{"formula": "TiHfN2H2", "sg": "P4mm, tetragonal", "xc": "DFT-r2SCAN", "theoretical band gap [eV]": 0.0}
{"formula": "cubic perovskite barium bismuth oxide", "case": "under an applied pressure of 2 GPa", "xc": "HSE12s", "theoretical band gap [eV]": 0.0}
{"formula": "BiAgCa", "sg": "P63mc, hexagonal", "case": "under an applied pressure of 2 GPa", "xc": "DFT-HSE06", "theoretical band gap [eV]": 0.2}
{"formula": "C8H6S2", "sg": "P21/c, monoclinic", "case": "+3.6% [001]/[010] shear strain", "xc": "GLLB-SC", "theoretical band gap [eV]": 3.7}
{"formula": "BiNiPd6", "sg": "P4/mmm, tetragonal", "case": "+1% strain applied along the [001] axis", "xc": "DFT-HSE06", "theoretical band gap [eV]": 0.0}
{"formula": "In2B2N3As", "sg": "Imm2, orthorhombic", "xc": "DFT-r2SCAN", "remark": "doubtful: the gap is so narrow that the bands may be crossed or inverted", "theoretical band gap [eV]": 0.1}
{"formula": "Ca4BaTe3Se2", "sg": "Cm, monoclinic", "case": "-1.2% isotropic strain within the (010) plane", "xc": "DFT-PBEsol", "theoretical band gap [eV]": 1.4}
{"formula": "Ga2Ni4FeMn", "sg": "P4/mmm, tetragonal", "case": "+1% strain applied along the [001] axis", "xc": "HISS", "remark": "doubtful: it relaxed to a cell whose proportions differ from the given one's by over 8%", "theoretical band gap [eV]": 0.0}
{"formula": "In2NiLu", "sg": "Cmcm, orthorhombic", "case": "-1.2% isotropic strain within the (001) plane", "xc": "DFT-r2SCAN", "theoretical band gap [eV]": 0.0}
{"formula": "Al2TiN3", "sg": "Cmmm", "xc": "r²SCAN+SOC", "theoretical band gap [eV]": 0.0}
{"formula": "FeGa2Al6", "sg": "P-62m", "case": "spins up-up-down", "xc": "DFT-PBEsol", "theoretical band gap [eV]": 0.0}
{"formula": "Ti4VS6Se4", "sg": "P3m1, trigonal", "xc": "r²SCAN+rVV10", "theoretical band gap [eV]": 0.0}
{"formula": "ZnAg2Pt6", "sg": "Fmmm, orthorhombic", "xc": "DFT-PBEsol", "theoretical band gap [eV]": 0.0}
{"formula": "BiCuCo", "sg": "F-43m, cubic", "xc": "DFT-HSE06", "theoretical band gap [eV]": 0.0}
{"formula": "W3Mo5", "sg": "Imm2", "case": "on the lattice of Nb3Mo5", "xc": "DFT-HSE06", "theoretical band gap [eV]": 0.0}
{"formula": "Ni2ZrLaGe2", "sg": "P-3m1, trigonal", "xc": "DFT-HSE06", "theoretical band gap [eV]": 0.0}